Calculated properties

[PBE] (100)-oriented IrCoNiSi6 surface (I4mm), t_film = 7.7 Å: average nearest-neighbour interatomic distance = 2.328 Å, film thickness measured between the outermost atomic centers = 6.112 Å, shortest interatomic distance d_min = 2.264 Å
[PBE] GaAl2PAs2 (Imm2), (010) surface, 12.0 Å film: average nearest-neighbour interatomic distance = 2.409 Å, film thickness measured between the outermost atomic centers = 10.50 Å, shortest interatomic distance d_min = 2.353 Å
[PBE+D3(BJ)] (11-20)-oriented MgZn2Te3 surface (P3m1), t_film = 8.7 Å: electron affinity (EA) = 3.33 eV
[PBEsol] RuNiAl2 (P4/mmm): N(E) within ~0.4 eV of EF = 0.381 states/eV per atom
[PBEsol] Ta2O5 (Pmmn), (010) surface, 13.1 Å film: IP = 5.71 eV
[PBEsol] lithium chromate(V) (Pmn2_1), neutral O vacancy (VO) (site 3 of 3), 32-atom supercell, referenced to the pure elements: defect formation energy = 4.68 eV
[revTPSS] CoPt3Si4 (Pm): N(E) within ~0.4 eV of EF = 0.258 states/eV per atom
[PBE+D3] ordered Mg0.5Zn0.5Se, (11-20) slab, film thickness ~8 Å, {110}-oriented with respect to the parent cubic axes, O in place of the outermost Se: IP = 5.42 eV
[PET-MAD-S 1.6 (machine-learned potential)] Ta2NbWMo2 (Cmm2), Hf substituting for Nb, 1 in 4: substitution energy E_sub = 0.18 eV
[r2SCAN] Ge3C (R3m), neutral antisite C on the Ge sublattice (CGe) (next to 3 C), 28-atom host supercell, Ge-rich regime: defect formation energy = 2.61 eV
[r2SCAN] WMoS4 (P-6m2), neutral Mo vacancy, 24-atom cell (remark: doubtful: the moment doesn't fit the electron count, so bands are partly filled on this k-mesh): computed E_gap (HOMO-LUMO) = 0.000 eV
[PBE] Ba4Sr (I4/m), (100) surface, 16.2 Å film (remark: doubtful: it includes the strain energy of another functional's geometry): specific surface energy = 0.34 J m⁻²
[PBE+D3(BJ)] W2MoS4Se2 (Cm): orientationally averaged effective hole mass (harmonic average) = 0.710 m_e
[PBEsol] (101)-oriented Ni2TlSe2 surface (I4/mmm), t_film = 3.7 Å: N(E) within ~0.2 eV of EF = 0.777 states/eV per atom
[PET-MAD-S 1.6 (machine-learned potential)] YNi2Si2 (I4/mmm), substitutional Al impurity at the Si site (AlSi), 1/10 substitution: substitution energy E_sub = 0.75 eV
[r2SCAN] Na3Sn (I4/mmm), substitutional Bi impurity at the Sn site (BiSn), 1/8 substitution: substitution energy E_sub = -0.91 eV